Calculated properties

* SSeW (space group R3m): rev-vdW-DF2 volume 19 Å³/atom
* AsP₂Sc₄Te (space group Cmmm): rev-vdW-DF2 density of states within about 0.2 eV of the Fermi level 0.269 states/eV per atom
* beryllium monoxide (BeO) (space group Pm3̄n), P = 10 GPa: PET-OMat-S (machine-learned potential) lowest optical phonon at the zone centre (negative if imaginary) 322.9 cm⁻¹, mean lattice thermal conductivity at 300 K 72.91 W/(m K), mean lattice thermal conductivity at 300 K with a single isotope of each element 73.12 W/(m K) [expt.: BeO (P63mc) at ambient pressure: thermal conductivity = 272 W/(m K) (300 K, 99.5% BeO)]
* BiBr₆KMg (space group P312): HSE (remark: without LO-TO splitting) highest zone-center phonon 231 cm-1
* stannite Cu2MnSnSe4 (space group I-42m), +2% biaxial strain in the (001) plane: r²SCAN volume 24 Å³/atom
* Ga₃MnNi₄ (space group R3̄m): PET-OMat-S (machine-learned potential) elastic constant C44 34.99 GPa, Poisson's ratio (Hill average) 0.387, longitudinal speed of sound in a polycrystal 4.851 km/s, transverse speed of sound in a polycrystal 2.081 km/s, elastic Debye temperature 303.4 K
* χ-Co₃W, -1% [0001] uniaxial strain: WC magnetic moment 0.2 μB/atom
* AuCd2GaTe4 (space group I-42m): HSE lowest optical phonon at the zone centre (negative if imaginary) 27.27 cm⁻¹
* Al₂AsGa₂P₃ (space group R3m): r²SCAN formation energy -0.6 eV/atom
* S₂Se₂SiSn (space group C2): PET-OMAD-S (machine-learned potential) bulk modulus 17 GPa
* CrH₅K₂ (space group P4/mmm): HSE (remark: not the ground state) theoretical band gap 3.4 eV
* LiNa₂S₄Ta (space group P4̄2m), +1% [100] uniaxial strain: PET-OMat-S+D3(BJ) (machine-learned potential) (remark: without LO-TO splitting) highest zone-center phonon 468 cm-1
* Rb3YBr6 (space group R-3): GGA-PBEsol static dielectric constant 6
* SSeSn (space group I4₁md), +1.5% [110] uniaxial strain: r²SCAN lattice constant a 7.596 Å, lattice constant c 10.64 Å, density 4.970 g/cm³, mean distance to the nearest neighbour 2.623 Å, shortest distance from S to its first shell of neighbours 2.589 Å, longest distance from S to its first shell of neighbours 2.612 Å
* AgCeO (space group P4/nmm): MACE-MPA-0 (machine-learned potential) (remark: without LO-TO splitting) highest zone-center phonon 378 cm-1
* BeZn4S3Te2 (space group R3m): GGA-PBEsol theoretical smallest direct gap 0.437 eV
* CoGaHfNi (space group Imm2): TM (remark: doubtful: the cells may be in different spin or electronic states, so their differences needn't come from the stated change) density of states within about 0.4 eV of the Fermi level 0.810 states/eV per atom
* BSi₂Ta₆ (space group P6̄2m): MACE-MPA-0 (machine-learned potential) volume 15 Å³/atom
* AgRu₂W (space group Cmcm): r²SCAN density of states within about 0.2 eV of the Fermi level 0.961 states/eV per atom
* AlGaIn₂N₄ (space group P3m1): WC volume 13 Å³/atom
* Mg3BN3 (space group P4/mmm): TPSSh theoretical band gap 0.9 eV
* AgCo₂Hf₈Mg (space group I4/mmm): GGA-PBEsol Poisson's ratio (Hill average) 0.299, longitudinal speed of sound in a polycrystal 3.920 km/s, transverse speed of sound in a polycrystal 2.099 km/s, elastic Debye temperature 262.3 K
* AsNbSb₂Ta₂ (space group Amm2): HSE (remark: without LO-TO splitting) highest zone-center phonon 250 cm-1
* Al₄Sr (space group I4/mmm): GGA-PBEsol volume 22 Å³/atom
* SrCaI4 (space group P2/m), +1% biaxial strain in the (100) plane: HSE06+D3 volume 45 Å³/atom
* calcium thioaluminate (CaAl₂S₄) (space group I422): PBEsol+SOC bulk modulus 44 GPa
* Pb₂Se₃TeZn₂ (space group Pm): PET-OMAD-S (machine-learned potential) bulk modulus 40 GPa
* SnPb3O8 (space group Pm): SevenNet-0 (machine-learned potential) transverse speed of sound in a polycrystal 1.917 km/s, elastic Debye temperature 268.0 K
* AsLiO₄Zn (space group I4̄): HSE theoretical smallest direct gap 5.534 eV
* Au₂CaSn₂ (space group I4/mmm): PBEsol+D3(BJ) formation energy -0.5 eV/atom
* Ge₃Hf₃N₈ (space group R3̄m): DFT-LDA (remark: doubtful: it includes the strain energy of another functional's geometry) formation energy -1.1 eV/atom
* Au₂CdF₈ (space group C2/m): DFT-LDA formation energy -1.4 eV/atom